Calculated properties

1. orthorhombic ordered Hf0.5Ti0.5O2 (Pmma), 2 + 2 superlattice: SevenNet-l3i5 (machine-learned potential) volume 12.9 A^3/atom